PtCu3 in Pm-3m by PBEsol -> lowest optical phonon at the zone centre (negative if imaginary) 142.4 cm⁻¹
barium titanium nitride (BaTiN2) in P4/nmm by HSE06 -> lowest optical phonon at the zone centre (negative if imaginary) 81.68 cm⁻¹
intermetallic Nb8V in I4/mmm by PBEsol -> lowest optical phonon at the zone centre (negative if imaginary) 111.7 cm⁻¹
intermetallic Ti2NbCu6 in P6/mmm by PET-MAD-S 1.6 (machine-learned potential) -> lowest optical phonon at the zone centre (negative if imaginary) 16.92 cm⁻¹
magnesium zinc selenide (MgZnSe2) in R-3m, +1% biaxial strain in the (0001) plane by PBEsol -> lowest optical phonon at the zone centre (negative if imaginary) 47.42 cm⁻¹
MgCd2ZnSO3 in Pm, -0.8% uniaxial strain along [010] by r²SCAN -> lowest optical phonon at the zone centre (negative if imaginary) 62.15 cm⁻¹
AgSrSCl in P4/nmm by PBEsol -> lowest optical phonon at the zone centre (negative if imaginary) 45.35 cm⁻¹
Ga4As2PSb in I-4 by PET-OMAD-S+D3(BJ) (machine-learned potential) -> lowest optical phonon at the zone centre (negative if imaginary) 71.48 cm⁻¹